When a surface In atom (bonded to 5 O, and to O of the adsorbate; 1.3 Å below the adsorbate-free surface's top heavy atom; one of 3 alike) beside the adsorbed product of the step OH* + H2O2 → OOH* + H2O on hydroxylated bixbyite In2O3(111), with 3.4 bridging OH per nm² (coverage 0.56 per nm²) is calculated with HSE06 ΔSCF on r²SCAN+rVV10 geometries (remark: its calibration, in a metal, may not carry over; the product may have lower forms), the In 3d5/2 binding energy (referenced to the vacuum level of the adsorbate-free surface, calibrated to one measured line) is 448.73 eV.

We ran r²SCAN ΔSCF on r²SCAN+rVV10 geometries on a surface In atom (bonded to 3 P, and to Cl of the adsorbate; 0.3 Å below the adsorbate-free surface's top heavy atom) beside reacted SiCl4 (split into Cl3Si (on P) and Cl (on In)) on bare InP(110) surface (coverage 0.68 × 10¹⁴ cm⁻²) (remark: its lab check passed, but had no case like this; its calibration, in a metal, may not carry over; other products may be lower) and found that its In 3d5/2 binding energy (referenced to the vacuum level of the adsorbate-free surface, calibrated to one measured line) is 449.30 eV.